DFT results

## Mn2Ni6H [No. 225], transition: Curie
PBE force theorem, Monte Carlo results
magnetic ordering temperature TC (force theorem): 915 K

## Fe3Al2Ge3 [No. 2]
LDA results
formation energy from the elements: -0.31 eV/atom

## fluorite EuF2
r2SCAN+rVV10 results
remark: the magnetic order is undecided
largest local moment: 6.77 μ_B
magnetization: 1.69 T
abs(P(EF)): 100 %
energy advantage of parallel spin alignment over the best alternative arrangement: 1.3 meV per magnetic atom

## GeCl4 [No. 14]
r2SCAN+D4 results
total magnetic moment per atom: 0.00 μ_B/atom